DFT results

## (010)-oriented HgMg2Te3 surface (space group Cc, No. 9)
the study of adsorption in HSE06+D4 (starting from r2SCAN+rVV10's structures) results
E_ads of CO (HSE06+D4): -0.52 eV

## TaZr2Te6 (space group C2/m, No. 12)
r2SCAN+D4 results
calculated density: 6.93 g/cc
energy relative to the most stable decomposition products: 29 meV atom⁻¹
density of states at the Fermi level: 0.40 per eV per atom

## Nb2CH2 (space group P-3m1, No. 164)
r2SCAN results
magnetization M: 0.00 μ_B/atom

## Bi8CdSnGe6Se20 (space group P3m1), no spin
r2SCAN+rVV10 results
formation energy per atom: -0.35 eV per atom